First-principles data

slab model of the orthorhombic Pca21 ZrO$_{2}$ (100) surface (free-standing, 6 cation layers), polar axis c, with 1 × (O replaced by 2 F) on each face per 26 Å² cell by PBEsol on r²SCAN+rVV10 geometries (remark: not checked against measurements; the bare film is only metastable) -> energy change from the bare film (per O replaced by 2 F, taking up HF and giving off H2O, negative if favorable) -2.416 eV
freestanding HfO$_{2}$ membrane with (100) faces and 6 cation layers, derived from the antipolar orthorhombic Pbca polymorph, indexed on a 10.0 × 5.2 × 5.0 Å cell, with 2 NH3 taken up on each face per 26 Å² cell by LDA on r²SCAN+rVV10 geometries (remark: not checked against measurements; the bare film is only metastable) -> energy change from the bare film (per NH3 taken up, negative if favorable) -1.724 eV
slab model of the orthorhombic Pca21 Hf$_{0.5}$Zr$_{0.5}$O$_{2}$ (001) surface (free-standing, 6 cation layers), polar axis c, Hf and Zr in alternate planes, with 1 × (F⁻ added on the positive face and H⁺ added on the negative face) per 26 Å² cell by r²SCAN+rVV10 (remark: not checked against measurements; rough, as the bare film leaves this phase) -> energy change from the bare film (per pair of charges put on the faces, taking up HF, negative if favorable) -1.298 eV